Calculated properties

r2SCAN+rVV10 predicts that a supported Ir_4 cluster on surface-fluorinated α-Al₂O₃(0001) carrying 15.3 bridge-bonded F atoms/nm² (lowest-energy 3D or upright configuration) has a r_min(Ir-Ir) within the cluster of 2.28 Å, a d_min to surface F of 2.50 Å, a qB(cluster) of 0.03 e, a sum of the Hirshfeld spin moments of the cluster atoms of 5.9 Bohr magnetons and an E_adh (vs. isolated cluster at its as-adsorbed geometry, positive if bound) of 0.53 eV.